HgZnBe2S4 (space group P-42m)
functional: PET-OMat-S (machine-learned potential)
lowest ω_opt(Γ) (< 0 if imaginary): 63.97 cm-1

Al6Cu2NiCoIr2 (space group I4mm)
functional: SevenNet-l3i5 (machine-learned potential)
ΔHf: -0.6 eV atom⁻¹

Si6C3Sn2Ge (space group Fmm2)
functional: SG4
remark: doubtful: differences from other cells or methods may come from unequal k-meshes, smearings or other settings
highest phonon frequency at q = 0 for the cell used in the calculation: 700.3 cm-1

SnHf2S3Se3 (space group P3m1), +3% biaxial strain in the (0001) plane
functional: B3LYP+SOC
computed smallest direct gap: 1.739 eV